Simulation summary

Task: estimate the PW91 result for Zn₂NiLi (Fm-3m, No. 225).
Answer: cell volume per atom 13 Å³ per atom

Q: What does SevenNet-l3i5 (machine-learned potential) give for CrGe₂S₃ (Immm, No. 71) (remark: doubtful: it relaxed to a cell whose proportions differ from the given one's by over 8%)?
A: The cell volume per atom is 19 Å³ per atom.